Computed values

CaFePN (100) surface [P4/nmm], 7.3 Å thick film by v2-sregTM -> average DOS within approximately ±0.2 eV of the Fermi level 0.289 states/eV per atom, degree of spin polarisation around EF 22.19 %, largest atomic spin magnetic moment 1.463 Bohr magnetons
BaMgAgGa (112̄0) surface [R3m], 4.7 Å thick film by DFT (r2SCAN) (remark: doubtful: it includes the strain energy of another functional's geometry) -> surface energy γ 0.66 J/m2
Ta₄NbMo₃ [Pmmm] by r2SCAN+SOC -> average DOS within approximately ±0.4 eV of the Fermi level 0.906 states/eV per atom
Y₅ZrSb₆ [C2/m], neutral vacant antimony site (site 2 of 2), pure-element reservoirs, 36-atom supercell by AM05 (remark: doubtful: it includes the strain energy of another functional's geometry) -> ΔEf 3.49 eV
RuNiGaAl [Pmmm] by N12 -> average DOS within approximately ±0.4 eV of the Fermi level 0.329 states/eV per atom, GH 94.46 GPa, Hill-averaged Young's modulus 245.0 GPa, polycrystalline Poisson's ratio ν (Hill average) 0.297
Mg₃Rh₃In [R3̄m], neutral native indium interstitial, 28-atom simulation cell by hybrid DFT (HSE06) -> average DOS within approximately ±0.4 eV of the Fermi level 0.201 states/eV per atom
W₂TiSi₂C₅ [R3m], neutral vacant silicon site (site 2 of 2), 40-atom simulation cell by DFT-PBEsol -> average DOS within approximately ±0.4 eV of the Fermi level 0.359 states/eV per atom
CsPd₂F₅ [C2/m], neutral native fluorine interstitial, pure-element reservoirs, 32-atom supercell by DFT (r2SCAN) (remark: doubtful: the cells may differ in a second way, such as a distortion that only some of them made, so their differences needn't come from the stated change) -> ΔEf -1.43 eV
BeZn₃S₂Se₂ [Cmm2], neutral vacant sulfur site, 32-atom simulation cell by hybrid DFT (HSE06) -> calculated maximum gap around the Fermi energy 3.132 eV, calculated energy gap between occupied and unoccupied states 3.132 eV
GaAl₃P₂Sb₂ (010) surface [Cm], 6.2 Å thick film by DFT-PBEsol -> surface energy γ 0.73 J/m2
Zr3Ga5 [Cmcm], Hg substituting for Ga (site 1 of 3), 1 in 20 by DFT-PBEsol -> average DOS within approximately ±0.4 eV of the Fermi level 0.393 states/eV per atom
Zn6SeTe5 [Pm], neutral Zn-on-Te antisite (site 5 of 5), 24-atom cell, from the pure elements by PET-OMAD-S+D3(BJ) (machine-learned potential) -> ΔEf 3.46 eV
Y₅Sc₃As₈ [R3̄m], neutral vacant arsenic site (next to 3 Sc and 3 Y), pure-element reservoirs, 32-atom supercell by MS1 (remark: doubtful: it includes the strain energy of another functional's geometry) -> ΔEf 3.21 eV
AgCu₃V₄O₁₂ [Im3̄], neutral vanadium-on-copper antisite, 40-atom simulation cell by DFT (r2SCAN) -> mean outward relaxation of the nearest neighbours around the defect -0.085 angstrom, maximum host-atom displacement Δr_max 0.191 angstrom
La₈As₃P₃N [R3̄m], selenium dopant on a phosphorus site, substitution level 1/6 by r2SCAN+D3(BJ)-ATM -> substitutional energy -1.08 eV
NiAl₂ (100) surface [C2/m], 19.3 Å thick film by DFT (LDA) (remark: doubtful: it includes the strain energy of another functional's geometry) -> surface energy γ 1.38 J/m2